According to r2SCAN on HSE06 geometries, a nearest-neighbor Ta(Zr)–C(O) pair in baddeleyite (O2Zr) (charge 0, spin 1/2, on the O site with 4 Zr at a mean 2.21 Å, about C1 symmetry, nucleus: Zr with 6 O at 2.04 to 2.31 Å and 1 C at 2.25 Å, 2.25 Å from the atom with the most spin) (remark: this charge is never the stable one) has a net spin on the atom (in its Voronoi cell) of 0.027 electrons. At the PBEsol on HSE06 geometries level, vanadium (V, which isn't a vacancy) on Hf's site in monoclinic HfO2 (space group P21/c) (charge 0, spin 1/2, about C1 symmetry, nucleus: V with 7 O at 1.84 to 2.34 Å, part of the defect and with the most spin) shows a net spin on the atom (in its Voronoi cell) of 0.974 electrons.